When YInScAlN4 (P2/m) is calculated with PET-OMat-S+D3(BJ) (machine-learned potential) (remark: doubtful: the cell and its end members may not have kept one structure), the energy of mixing from Y2ScAlN4 and In2ScAlN4 in the P2/m structure is -38.22 meV/atom.